DFT results

## 2H-SnS2 in P-3m1
PBE+D3(BJ) results
ΔE (vs. P63mc phase): -1.11 meV/atom

## WN in C2/m
revPBE results
remark: doubtful: it includes the strain energy of another functional's geometry
ΔE (vs. P63mc phase): 71.13 meV/atom

## MoN in P6_3/mmc
LDA results
remark: doubtful: it includes the strain energy of another functional's geometry
ΔE (vs. P63mc phase): 6.03 meV/atom

## cubic ZnS
LDA results
remark: doubtful: it includes the strain energy of another functional's geometry
ΔE (vs. P63mc phase): -2.14 meV/atom